{"compound": "Os2Al3-type Ru2Al3(110) / 4 atomic planes of hcp Ru(0001) / Os2Al3-type Ru2Al3(110) junction", "system": "films in order from the bottom, supercell of 3/15/3 surface cells, strained ≤ 2.3% to match, close-packed rows of each film at 25° then 25° to those of the film below", "method": "r2SCAN", "remark": "an idealized interface", "net Bader charge on the lower Ru2Al3 per unit interface area [e/nm²]": 4.6, "net Bader charge per unit area of the Ru [e/nm²]": -8.6, "net Bader charge per unit area on the top Ru2Al3 [e/nm²]": 4.0}